Computed values

Q: What does DFT-r2SCAN give for cubic ordered Hf0.75Ti0.25NiGe (space group P-43m, cubic) (elements: Hf and Ti)?
A: The lowest Hf–Ti antisite pair formation energy is -0.04 eV.